Simulation summary

- a-InGaZnO4, O atom (bonded to 1 In and 2 Ga; 2.76 Å from the defect) at interstitial H (charge -1; as H on metal; nearest metals Zn at 1.7 Å, In at 1.8 Å, Ga at 2.9 Å, Zn at 3.0 Å and In at 3.2 Å): DFT-r2SCAN (remark: not checked against measurements; a learned potential made the glass; usually not the lowest form at this charge; includes a lasting rearrangement of the glass; without the cell's charged background, about 0.2 eV higher per unit of positive charge; with the core hole its sign may differ) O 1s binding energy shift in the initial-state approximation, relative to the O mean in the pristine film -0.40 eV, O 1s binding energy shift without final-state effects, relative to the same atom in the absence of the defect -0.34 eV
- reaction Me-amd* → CH3CNCH3* + CH3N* on Al/Sc-terminated Al3Sc(111), Me-amd: N,N'-dimethylacetamidinate: r²SCAN+rVV10//rev-vdW-DF2 (remark: the same calculation in rev-vdW-DF2 missed its lab check) energy barrier for the surface reaction from the adsorbed initial state 0.29 eV
- freestanding (110)-oriented rutile TiO2 (P42/mnm) film 2 cation layers thick, pristine surface: HSE06 on r²SCAN+rVV10 geometries (remark: not checked against measurements; the k-mesh can miss a band edge) depth of the bulk conduction band minimum below the mean vacuum level of the two faces 4.45 eV
- cyclo-C(CHCH3)CHCHCHCH adsorption structure on Ir(211): optB88-vdW//rev-vdW-DF2 (remark: the same calculation in rev-vdW-DF2 missed its lab check on binding energies) Gibbs free energy change on adsorption (harmonic) at 200 °C and 10 Pa -2.30 eV, Gibbs free energy change on adsorption (harmonic) at 300 °C and 10 Pa -1.99 eV, Gibbs free energy change on adsorption (harmonic) at 400 °C and 10 Pa -1.69 eV